Formula  Case  Theory  Remark  Result
polar orthorhombic (Pca21) HfO2 with Al on 6.25% of the cation sites and Nb on 6.25% of the cation sites  stress-free, one quasi-random Hf28Al2Nb2O64 cell, single domain, axis 1 the long one and 3 along the polarization as counted from fluorite  r2SCAN meta-GGA  not checked against measurements  stiffness coefficient C11 302 GPa; stiffness coefficient C22 398 GPa; stiffness coefficient C33 400 GPa; stiffness coefficient C23 129 GPa; stiffness coefficient C13 81 GPa; stiffness coefficient C12 113 GPa
polar o-Hf0.5Zr0.5O2 with 12.5% of the cations replaced by Tb and 3.12% of the O sites left vacant as compensation  zero external stress, one Hf14Zr14Tb4O62 SQS supercell, one domain, index 1 for the long axis and 3 for the polar axis, pointing along P relative to fluorite  r2SCAN meta-GGA  not checked against measurements  stiffness coefficient C11 318 GPa; stiffness coefficient C22 374 GPa; stiffness coefficient C33 378 GPa; stiffness coefficient C23 130 GPa; stiffness coefficient C13 108 GPa; stiffness coefficient C12 137 GPa
polar orthorhombic (Pca21) ZrO2 with Si on 6.25% of the cation sites  stress-free, one quasi-random Zr30Si2O64 cell, single domain, axis 1 the long one and 3 along the polarization as counted from fluorite  r2SCAN meta-GGA  not checked against measurements; the polar phase is strongly distorted  stiffness coefficient C11 272 GPa; stiffness coefficient C22 359 GPa; stiffness coefficient C33 369 GPa; stiffness coefficient C23 125 GPa; stiffness coefficient C13 82 GPa; stiffness coefficient C12 104 GPa
polar o-HfO2 with 3.12% of the cations replaced by Ca and 1.56% of the O sites left vacant as compensation  (001) film, 0% biaxial strain, Hf31CaO63 SQS cell, single domain, axis 1 = long axis, axis 3 ∥ P (fluorite reference)  r²SCAN+rVV10  not checked against measurements  stiffness coefficient C11 395 GPa; stiffness coefficient C22 400 GPa; stiffness coefficient C33 397 GPa; stiffness coefficient C23 131 GPa; stiffness coefficient C13 120 GPa; stiffness coefficient C12 154 GPa
wurtzite Al0.75Sc0.25N with Mg on 12.5% of the cation sites and compensating vacancies on 4.17% of the N sites  stress-free, one quasi-random Al30Sc12Mg6N46 cell, single domain  DFT-LDA  not checked against measurements  stiffness coefficient C11 266 GPa; stiffness coefficient C12 140 GPa; stiffness coefficient C13 119 GPa; stiffness coefficient C33 165 GPa; stiffness coefficient C44 87 GPa
wurtzite AlN with Ga on 33.3% of the cation sites  stress-free, one quasi-random Al32Ga16N48 cell, single domain  DFT-LDA  not checked against measurements  stiffness coefficient C11 385 GPa; stiffness coefficient C12 142 GPa; stiffness coefficient C13 107 GPa; stiffness coefficient C33 394 GPa; stiffness coefficient C44 107 GPa
wurtzite AlN with Be on 4.17% of the cation sites and Sn on 4.17% of the cation sites  stress-free, one quasi-random Al44Be2Sn2N48 cell, single domain  DFT-LDA  not checked against measurements  stiffness coefficient C11 385 GPa; stiffness coefficient C12 140 GPa; stiffness coefficient C13 111 GPa; stiffness coefficient C33 363 GPa; stiffness coefficient C44 112 GPa
polar o-Hf0.5Zr0.5O2 with 6.25% of the cations replaced by Lu and 1.56% of the O sites left vacant as compensation  (001) film, 0% biaxial strain, Hf15Zr15Lu2O63 SQS cell, single domain, axis 1 = long axis, axis 3 ∥ P (fluorite reference)  DFT-LDA  not checked against measurements  stiffness coefficient C11 399 GPa; stiffness coefficient C22 393 GPa; stiffness coefficient C33 385 GPa; stiffness coefficient C23 136 GPa; stiffness coefficient C13 134 GPa; stiffness coefficient C12 167 GPa